First-principles data

With r2SCAN with HSE06 band edges, we obtain for P on Si's site in AgCuCdSiSe4 [I-4] (in the growth that favours it most) an energy of defect formation with the Fermi level at the gap centre of 1.45 eV. With r²SCAN, we obtain for a defect pair of a substitutional zinc impurity at the gallium site and a substitutional zinc impurity at the gallium site in zincblende GaAs a relative energy of the most stable configuration found at 5.67 Å separation (q = -2, closest pair set to zero) of -0.10 eV. Calculations on a (01-1) slab of Cu2InAlSe3S [P1, No. 1] (terminated by Cu over S, from the bulk band edges) with HSE yield a conduction band minimum below the vacuum level of 4.20 eV. Calculations on a (001) slab of CaYCuTe3 [P21/m, No. 11] (terminated by 2 Te over Y, from the bulk band edges) with HSE yield an E_vac − E_VBM of 5.10 eV. With r2SCAN with HSE06 band edges, we obtain for a substitutional vanadium impurity at the germanium site in KGeO(PO4) [Pna21, No. 33] (Wyckoff position 4a (0.13, 0.5, 0.56)) (remark: further charges may be stable) an emission bandwidth at 300 K for electron capture by a center of charge +1 of 0.74 eV. With r2SCAN with HSE06 band edges, we obtain for Mg on Si's site in Mg2SiSe4 [Pnma] a zero-phonon line energy E_ZPL for capture of an electron by the defect with charge -1 of 2.04 eV, a relaxation energy E_rel (electron capture, initial charge -1) of 0.48 eV, an average vibrational quantum for electron capture by a centre of charge -1 of 28 meV, a lower-bound Huang-Rhys factor for capture of an electron by the defect with charge -1 of 17.0, a configuration-coordinate crossing-point barrier for electron capture by the -1 charge state of 1.25 eV and an emission maximum assuming radiative electron capture by a center of charge -1 of 1.55 eV. Calculations on LaAgOS [P4/nmm, No. 129] with r2SCAN with HSE06 band edges (remark: The perfect crystal gains by a distortion that a defect or a carrier set off in another calculation, so it is probably unstable at 0 K, and these numbers are for the undistorted form) yield a depth of the n-type pinning level below E_C of 1.28 eV. Calculations on a substitutional lithium impurity at the zinc site in NaZnPO4 [P21/c, No. 14] (growth conditions most conducive to defect formation) with r2SCAN with HSE06 band edges (remark: further charges may be stable) yield a formation energy (charge 0, Fermi level at VBM) of 1.29 eV and a formation energy (charge -1, Fermi level at VBM) of 3.26 eV. With r2SCAN+rVV10, we obtain for a (001) slab of C12H8CoN2O6 [C2/c, No. 15] (terminated by 3 O over C, from the bulk band edges) a conduction band minimum below the vacuum level of 5.54 eV. With HSE, we obtain for a defect pair of a substitutional germanium impurity at the silicon site and a substitutional gallium impurity at the silicon site in alpha-quartz SiO2 [P3221, No. 154] a magnetic moment (q = 0) of 1 Bohr magnetons. Calculations on a vacancy on the magnesium sublattice in Mg2In2Se5 [P-3m1, No. 164] with r2SCAN+rVV10 with HSE06 band edges yield an unpaired-electron count n_unp at a net charge of +4 of 0.00, an unpaired-electron count n_unp at a net charge of +3 of 1, an unpaired-electron count n_unp at a net charge of +2 of 0.00, an unpaired-electron count n_unp at a net charge of 0 of 0.00, an unpaired-electron count n_unp at a net charge of -1 of 1 and an unpaired-electron count n_unp at a net charge of -2 of 0.00. With r²SCAN, we obtain for a (100) slab of C15 TmAl2 (terminated by half a layer of Tm over 2 Al) a displacement of surface thulium atoms away from the middle of the slab of -0.11 Å. With r²SCAN, we obtain for a (010) slab of wollastonite-type CaGeO3 (terminated by Ge over CaO) a displacement of surface germanium atoms away from the middle of the slab of -0.43 Å. Calculations on a calcium-on-titanium antisite in Ca4TiN4 [P-1, No. 2] (growth conditions most conducive to defect formation) with r2SCAN with HSE06 band edges (remark: further charges may be stable) yield a formation energy (charge +3, Fermi level at VBM) of 1.08 eV, a formation energy (charge +2, Fermi level at VBM) of 1.23 eV, a formation energy (charge +1, Fermi level at VBM) of 2.19 eV, a formation energy (charge 0, Fermi level at VBM) of 3.50 eV, a formation energy (charge -1, Fermi level at VBM) of 3.91 eV and a formation energy (charge -2, Fermi level at VBM) of 4.94 eV. With r²SCAN, we obtain for a neutral vacancy on the silicon sublattice in Ca3Ir4Si4 [I-43m, No. 217] (Si-rich regime) a formation energy of the unrelaxed defect of 4.20 eV and a change in total magnetization of 0.0 Bohr magnetons. With r2SCAN+rVV10 with HSE06 band edges, we obtain for interstitial H in Sr2MgSb2 [Cmc21] (in the growth that favours it most) a formation energy (charge +1, Fermi level at VBM) of 0.94 eV and a formation energy (charge -1, Fermi level at VBM) of 2.06 eV.